Calculated properties

Crystal & Space group & Method & Remark & Result \\
\hline
cubic Ba2GaSbO6 & No. 225 & LDA & doubtful & hole mass (harmonic mean over directions) 0.984 m_e \\
orthorhombic MgCdZn3O5 & No. 44 & LDA & - & hole mass (harmonic mean over directions) 0.545 m_e \\
rhombohedral ordered AlTe0.5Se0.5 & No. 160 & r²SCAN+rVV10 & - & hole mass (harmonic mean over directions) 0.421 m_e \\
Ga4AlAs5 & R3m & r²SCAN & - & hole mass (harmonic mean over directions) 0.144 m_e \\
CsRb4AgO2Te & P4/mmm & GAM & doubtful & hole mass (harmonic mean over directions) 2.200 m_e \\
rhombohedral Pb3Mg2S5 & No. 166 & r²SCAN & - & hole mass (harmonic mean over directions) 0.287 m_e \\
SrMgHgN2 & I4mm & LAK & - & hole mass (harmonic mean over directions) 0.632 m_e \\
AgAuCdSiS4 & I-4 & r²SCAN & - & hole mass (harmonic mean over directions) 0.860 m_e; highest zone-centre vibration of the computed cell 494.0 cm⁻¹ \\
trigonal PNSe & No. 145 & LDA & - & hole mass (harmonic mean over directions) 0.773 m_e; shear modulus (Hill average) 31.83 GPa; Young's modulus (Hill average) 78.20 GPa; elastic constant C11 79.49 GPa; elastic constant C12 26.17 GPa \\
Cs2Cd2F4BrCl & I4mm & r²SCAN & doubtful & hole mass (harmonic mean over directions) 3.315 m_e \\
Ba3MgO4 & Pmmm & r²SCAN+D4 & - & hole mass (harmonic mean over directions) 0.851 m_e \\
tetragonal Al4PBiSb2 & No. 115 & LDA & - & hole mass (harmonic mean over directions) 0.146 m_e; shear modulus (Hill average) 30.71 GPa; Young's modulus (Hill average) 78.64 GPa; elastic constant C11 108.4 GPa; elastic constant C12 26.82 GPa \\